Computed values

With r2SCAN meta-GGA, we obtain for barium iridium tin nitride (Ba2Ir2Sn2N) in C2/m, No. 12 a 5p orbital population per Ba atom (occupied states) of 6.0, a barycentre of the filled part of the Ba 5p band referenced to the Fermi energy of -13.72 eV, a 5d orbital population per Ir atom (occupied states) of 7.9, a barycentre of the filled part of the Ir 5d band referenced to the Fermi energy of -2.95 eV, a 5s orbital population per Sn atom (occupied states) of 1.6 and a barycentre of the filled part of the Sn 5s band referenced to the Fermi energy of -7.52 eV. Calculations on C16H14F2O3S in P1 with r²SCAN+rVV10 yield a 3p orbital population per S atom (occupied states) of 2.7, a sulfur 3p band centre (filled states only, valence band top at zero) of -4.96 eV, a 2p orbital population per F atom (occupied states) of 5.2 and a fluorine 2p band centre (filled states only, valence band top at zero) of -6.13 eV. Calculations on Hf2AuAl in P4/mmm with r2SCAN meta-GGA yield a 5d orbital population per Hf atom (occupied states) of 3.2, a barycentre of the filled part of the Hf 5d band referenced to the Fermi energy of -2.21 eV, a 5d orbital population per Au atom (occupied states) of 9.5, a barycentre of the filled part of the Au 5d band referenced to the Fermi energy of -5.35 eV, a 3p orbital population per Al atom (occupied states) of 2.3 and a barycentre of the filled part of the Al 3p band referenced to the Fermi energy of -3.07 eV. With r2SCAN meta-GGA, we obtain for Tb2Pd2In in P4/mbm a 5d orbital population per Tb atom (occupied states) of 2.0, a barycentre of the filled part of the Tb 5d band referenced to the Fermi energy of -2.46 eV, a 4d orbital population per Pd atom (occupied states) of 9.3, a barycentre of the filled part of the Pd 4d band referenced to the Fermi energy of -3.43 eV, a 5s orbital population per In atom (occupied states) of 1.2 and a barycentre of the filled part of the In 5s band referenced to the Fermi energy of -5.66 eV. Calculations on MnFeCrO4 in P4122 with r²SCAN+U yield a 3d orbital population per Mn atom (occupied states) of 5.2, a manganese 3d band centre (filled states only, valence band top at zero) of -2.53 eV, a 3d orbital population per Fe atom (occupied states) of 5.7, an iron 3d band centre (filled states only, valence band top at zero) of -6.27 eV, a 3d orbital population per Cr atom (occupied states) of 4.1 and a chromium 3d band centre (filled states only, valence band top at zero) of -2.50 eV. Calculations on C15H20O3 in P-1, No. 2 with r²SCAN+rVV10 yield a 2p orbital population per C atom (occupied states) of 2.9, a carbon 2p band centre (filled states only, valence band top at zero) of -4.41 eV, a 1s orbital population per H atom (occupied states) of 0.7, a hydrogen 1s band centre (filled states only, valence band top at zero) of -4.92 eV, a 2p orbital population per O atom (occupied states) of 4.6 and an oxygen 2p band centre (filled states only, valence band top at zero) of -3.76 eV. With r2SCAN meta-GGA, we obtain for LaMnRhP2 in I-4m2 a 5d orbital population per La atom (occupied states) of 2.1, a 4f orbital population per La atom (occupied states) of 0.2, a barycentre of the filled part of the La 4f band referenced to the Fermi energy of -1.98 eV, a 3d orbital population per Mn atom (occupied states) of 5.7, a barycentre of the filled part of the Mn 3d band referenced to the Fermi energy of -3.04 eV and a 4d orbital population per Rh atom (occupied states) of 8.4. Calculations on gadolinium nickel silicide (GdNi5Si3) in Pnma, No. 62 with r2SCAN meta-GGA yield a 5d orbital population per Gd atom (occupied states) of 2.5, a barycentre of the filled part of the Gd 5d band referenced to the Fermi energy of -3.16 eV, a 4f orbital population per Gd atom (occupied states) of 7.1, a barycentre of the filled part of the Gd 4f band referenced to the Fermi energy of -4.73 eV, a 3d orbital population per Ni atom (occupied states) of 8.9 and a barycentre of the filled part of the Ni 3d band referenced to the Fermi energy of -2.35 eV. Calculations on KCdB3O6 in C2/c with r2SCAN meta-GGA yield a 2p orbital population per O atom (occupied states) of 5.0 and an oxygen 2p band centre (filled states only, valence band top at zero) of -2.87 eV. Calculations on NpCsSe2F in P2_1/m, No. 11 with r²SCAN+rVV10 yield a 4p orbital population per Se atom (occupied states) of 4.6, a selenium 4p band centre (filled states only, valence band top at zero) of -1.60 eV, a 2p orbital population per F atom (occupied states) of 5.5 and a fluorine 2p band centre (filled states only, valence band top at zero) of -5.09 eV. With r²SCAN+U, we obtain for manganese gallium americium oxide (MnGaAm2O6) in P2_1/c, No. 14 a 3d orbital population per Mn atom (occupied states) of 4.9, a manganese 3d band centre (filled states only, valence band top at zero) of -4.65 eV, a 4s orbital population per Ga atom (occupied states) of 0.5, a gallium 4s band centre (filled states only, valence band top at zero) of -7.72 eV, a 4p orbital population per Ga atom (occupied states) of 0.7 and a gallium 4p band centre (filled states only, valence band top at zero) of -5.79 eV. Calculations on Sc10Ge3Bi3 in P-62m, No. 189 with r2SCAN meta-GGA yield a 3d orbital population per Sc atom (occupied states) of 1.9, a barycentre of the filled part of the Sc 3d band referenced to the Fermi energy of -1.65 eV, a 4s orbital population per Ge atom (occupied states) of 1.5, a barycentre of the filled part of the Ge 4s band referenced to the Fermi energy of -8.70 eV, a 4p orbital population per Ge atom (occupied states) of 3.4 and a barycentre of the filled part of the Ge 4p band referenced to the Fermi energy of -2.48 eV. Calculations on barium gold germanide (BaAu6Ge3) in R3, No. 146 with r2SCAN meta-GGA yield a 5p orbital population per Ba atom (occupied states) of 6.0, a barycentre of the filled part of the Ba 5p band referenced to the Fermi energy of -13.79 eV, a 5d orbital population per Au atom (occupied states) of 9.7, a barycentre of the filled part of the Au 5d band referenced to the Fermi energy of -4.78 eV, a 4s orbital population per Ge atom (occupied states) of 1.7 and a barycentre of the filled part of the Ge 4s band referenced to the Fermi energy of -8.64 eV. With r2SCAN meta-GGA, we obtain for intermetallic Hf2Sn in Pnma, No. 62 a 5d orbital population per Hf atom (occupied states) of 3.1, a barycentre of the filled part of the Hf 5d band referenced to the Fermi energy of -1.73 eV, a 5s orbital population per Sn atom (occupied states) of 1.3, a barycentre of the filled part of the Sn 5s band referenced to the Fermi energy of -8.15 eV, a 5p orbital population per Sn atom (occupied states) of 2.9 and a barycentre of the filled part of the Sn 5p band referenced to the Fermi energy of -3.07 eV. Calculations on iridium antimonide (IrSb2) in P2_1/c, No. 14 with r2SCAN meta-GGA yield a 5d orbital population per Ir atom (occupied states) of 8.1, an iridium 5d band centre (filled states only, valence band top at zero) of -3.03 eV, a 5s orbital population per Sb atom (occupied states) of 1.7, an antimony 5s band centre (filled states only, valence band top at zero) of -9.55 eV, a 5p orbital population per Sb atom (occupied states) of 3.2 and an antimony 5p band centre (filled states only, valence band top at zero) of -3.44 eV. Calculations on ScLiGe2O6 in P2_1/c, No. 14 with r2SCAN meta-GGA yield a 2p orbital population per O atom (occupied states) of 5.0 and an oxygen 2p band centre (filled states only, valence band top at zero) of -2.01 eV.